Ba4Sr (space group I4/m) by PET-MAD-S 1.6 (machine-learned potential) -> formation energy from the elements 0.00 eV per atom
GeCSn<sub>14</sub> (space group #216) by PBEsol -> formation energy from the elements 0.22 eV per atom